DFT results

Q: What does HSE06 on r²SCAN geometries give for cleavage through a sheet of Fe on Al sites in the (10-10) plane of AlN (P63mc) (wurtzite structure, 1.62 Fe per nm² or 1 per 4 primitive cells of the plane, neutral cell, cut between atomic planes 1.79 Å apart, with Al and N outermost on both sides) (remark: not checked against measurements; may depend on the slab's thickness)?
A: The relaxed ΔW_sep per Fe atom (bulk-to-surface E_seg, negative if embrittling) is -0.56 eV, the relative change in relaxed work of separation with respect to the pure crystal is -3.1 % and the relaxed work of separation W_sep (both surfaces combined) is 4.53 J m⁻².